Compound, Space group, Functional, Remark, E_f [eV per atom]
SrAuBi, P-6m2, rSCAN, doubtful: it includes the strain energy of another functional's geometry, -0.79